Task: estimate the rev-vdW-DF2//r2SCAN+rVV10 result for the reaction [C4H9S]* + ZrCl4 → Cl* + [C4H9S]ZrCl3 at a full inhibitor layer of butanethiol (bound by BuSH + OH* → C4H9S* + H2O; 3.3 per nm²), less one molecule per cell, on amorphous HfO2 surface with an OH density of 6.7 nm⁻² (1.19 nm² cell) (remark: not checked against measurements; from a constrained structure, not a true saddle; one patch of a glass that a learned potential made).
Answer: transition-state level, with the zero of energy at the separated reactants -0.91 eV and ΔE‡ (from the adsorbed state) 0.59 eV

Task: estimate the r2SCAN+rVV10 result for the reaction SiH(NMe2)3 → Si(NMe2)3* + H* (SiH(NMe2)3 = tris(dimethylamino)silane) at a full inhibitor layer of butanethiol (bound by BuSH → C4H9S* + ½ H2; 5.7 per nm²) on bare Ru(0001) (1.57 nm² cell) (remark: not checked against measurements; from a constrained structure, not a true saddle; the inhibitors move aside, over an unknown barrier).
Answer: transition-state level, with the zero of energy at the separated reactants 5.29 eV and ΔE‡ (from the adsorbed state) 5.84 eV

Q: What does optB88-vdW//r2SCAN+rVV10 give for the reaction MoO2(acac)2 → MoO(acac)2* + O* (MoO2(acac)2 = bis(acetylacetonato)dioxomolybdenum) at a full inhibitor layer of butanethiol (bound by BuSH → C4H9S* + ½ H2; 6.1 per nm²) on clean W(110) surface (1.48 nm² cell) (remark: not checked against measurements; from a constrained structure, not a true saddle)?
A: The transition-state level, with the zero of energy at the separated reactants is 5.02 eV, the ΔE‡ (from the adsorbed state) is 5.91 eV and the inhibitor-induced shift in transition-state energy (inhibited minus uninhibited surface, each at its best site) is 10.47 eV.

Q: What does r2SCAN+rVV10 give for the reaction Ru(PhEt)(Et-chd) → Ru(PhEt)* + Et-chd* (Ru(PhEt)(Et-chd) = (1-ethyl-1,4-cyclohexadiene)(ethylbenzene)ruthenium) at a full inhibitor layer of acetylacetone (enol) (bound by Hacac → C5H7O2* + ½ H2; 2.7 per nm²), less one molecule per cell, on clean Cu(111) surface (1.48 nm² cell) (remark: not checked against measurements; from a constrained structure, not a true saddle; the inhibitors move aside, over an unknown barrier; the top may be a constrained point on the way into the layer)?
A: The transition-state level, with the zero of energy at the separated reactants is 0.27 eV and the inhibitor-induced shift in transition-state energy (inhibited minus uninhibited surface, each at its best site) is 0.55 eV.

Task: estimate the rev-vdW-DF2//r2SCAN+rVV10 result for the reaction Ru(cymene)(chd) → Ru(cymene)* + chd* (Ru(cymene)(chd) = (1,3-cyclohexadiene)(p-cymene)ruthenium) at a full inhibitor layer of butanethiol (bound by BuSH → C4H9S* + ½ H2; 5.6 per nm²) on clean (100)-oriented TiN surface (1.78 nm² cell) (remark: not checked against measurements; a structure isn't fully relaxed; a surface atom is drawn up, over an unknown barrier; its electronic state is in doubt; the inhibitors move aside, over an unknown barrier; the reference layer relaxed to a lower form; the top may be a constrained point on the way into the layer).
Answer: transition-state level, with the zero of energy at the separated reactants 8.58 eV